Calculated properties

According to r²SCAN+rVV10, triclinic C₁₆H₂₈Cl₂Pt (P1̄) has a hole effective mass along a of 8.5 m_e.